Calculated properties

Calculations on a thin film exposing the (110) face of ZrPtZnIn (about 9 Å thick, with Sn for the outermost In) with PBEsol (remark: doubtful) yield a work function of 4.23 eV.